[ωB97M-V//ωB97X-D3(BJ)] gas-phase dissociation NiCpF⁻ → NiF⁻ + Cp (remark: not checked against measurements; the double hybrid and the other functionals disagree; a ground state's spin is unsure; an electronic state is unsure): dissociation energy at 0 K = 3.35 eV
[ωB97M-V//ωB97X-D3(BJ)] the gas-phase dissociation Ru(dmae)2⁺ → Ru(dmae)⁺ + dmae, dmae: 2-dimethylaminoethoxo (remark: not checked against measurements; a ground state's spin is unsure): dissociation energy at 0 K = 4.93 eV
[ωB97M-V//ωB97X-D3(BJ)] unimolecular decomposition of the free GaI3 cation to I + GaI2⁺ (remark: not checked against measurements): dissociation energy at 0 K = 0.75 eV
[ωB97M-V//ωB97X-D3(BJ)] gas-phase reaction ZnF(OH)⁻ → Zn(OH)⁻ + F (remark: not checked against measurements): dissociation energy at 0 K = 4.21 eV
[ωB97M-V//ωB97X-D3(BJ)] gas-phase dissociation BBr3(NCMe)⁻ → BBr2(NCMe)⁻ + Br, NCMe: acetonitrile (remark: not checked against measurements): dissociation energy at 0 K = 2.62 eV
[ωB97M-V//ωB97X-D3(BJ)] the gas-phase dissociation CoCp(CO)(N2)⁺ → Co(CO)(N2) + Cp⁺ (remark: not checked against measurements; the double hybrid and the other functionals disagree): dissociation energy at 0 K = 4.76 eV
[ωB97M-V//ωB97X-D3(BJ)] gas-phase dissociation Al(hfac)⁺ → Al + hfac⁺ (rearranged), hfac: hexafluoroacetylacetonato (remark: not checked against measurements): dissociation energy at 0 K = 7.41 eV
[ωB97M-V//ωB97X-D3(BJ)] formation of the Cl⁺ fragment ion from gaseous PFCl⁺ by neutral loss of PF (remark: not checked against measurements): dissociation energy at 0 K = 8.00 eV